According to GGA-PBEsol, Zn2PI in P3m1 has a formation energy of -0.3 eV/atom.
At the MACE-MPA-0 (machine-learned potential) level, SnHfO4 in I41/amd, #141 shows a formation energy of -2.5 eV/atom.
According to PW91, Y2TaSbO8 in P2 has a formation energy of -2.9 eV/atom.
According to r²SCAN, SnSi3O8 in C2/m, #12 has a formation energy of -2.6 eV/atom.
According to GGA-PBEsol, SnSi3 in C2/m, #12 has a formation energy of 0.1 eV/atom.
At the DFT-LDA level, In3GaSb4 in Cm (remark: doubtful: it includes the strain energy of another functional's geometry) shows a formation energy of -0.1 eV/atom.
At the r²SCAN+D3(BJ)-ATM level, Nb2Br3Cl5 in P1, #1 shows a formation energy of -1.5 eV/atom.
According to GGA-PBEsol, a two-dimensional structure of MgGe3O4 has a formation energy of -1.3 eV/atom.
According to GGA-PBEsol, Sn5Si3 in P-43m has a formation energy of 0.1 eV/atom.
At the GGA-PBE level, InGaAl2P4 in Pm shows a formation energy of -0.5 eV/atom.
According to r²SCAN, BiCdS2I in C2/m, #12 has a formation energy of -0.6 eV/atom.
At the GGA-PBE level, WMoC in Pna21 shows a formation energy of -0.1 eV/atom.
According to PET-MAD-S 1.6 (machine-learned potential), CdCaY4Se8 in F-43m, #216 has a formation energy of -2.0 eV/atom.
According to GGA-PBE, MoTiSi2 in Pmn21, #31 has a formation energy of -0.5 eV/atom.
At the GGA-PBE level, Mo2WSi6 in C222, #21 (remark: doubtful: it includes the strain energy of another functional's geometry) shows a formation energy of -0.4 eV/atom.
At the GGA-PBE level, Pb2SnSiCGe3 in Amm2, #38 (remark: doubtful: it includes the strain energy of another functional's geometry) shows a formation energy of 0.5 eV/atom.